DFT results

crystal  space group  functional  calculated band gap [eV]
CdZrF<sub>6</sub> (cadmium zirconium fluoride)  Fm-3m  hybrid DFT (HSE06)  8.20
Ca<sub>3</sub>SbP  Cmcm  hybrid DFT (HSE06)  1.08
Lu15YO24  C2  hybrid DFT (HSE06)  5.35
BaNp<sub>2</sub>F<sub>8</sub> (barium neptunium fluoride)  C2/m  r2SCAN+U  2.93
LaAsO4  I41/amd  DFT (r2SCAN)  4.86
CuGeSbO<sub>5</sub>  C2/c  hybrid DFT (HSE06)  0.72
GaPSe<sub>2</sub>S<sub>2</sub>  P222  r2SCAN+rVV10  1.87
CrF<sub>4</sub> (chromium fluoride)  P2<sub>1</sub>/c  hybrid DFT (HSE06)  2.70
CdIn<sub>4</sub>I<sub>6</sub> (cadmium indium iodide)  P4/mnc  hybrid DFT (HSE06)  1.91
ZnMoF<sub>5</sub> (zinc molybdenum fluoride)  C2/c  hybrid DFT (HSE06)  3.91
CsTlPaBr<sub>6</sub> (cesium thallium protactinium bromide)  P-31c  hybrid DFT (HSE06)  3.19
C16H10Se4  P21/c  hybrid DFT (HSE06)  1.75
LiBeB14  Imma  hybrid DFT (HSE06)  0.00
Li<sub>2</sub>HPO<sub>3</sub>·H<sub>2</sub>O  P2<sub>1</sub>/c  r2SCAN+rVV10  6.82
Ti<sub>6</sub>GeC<sub>3</sub>  P2<sub>1</sub>/m  DFT (r2SCAN)  0.00
BaAl2Cl8  P2/c  hybrid DFT (HSE06)  6.94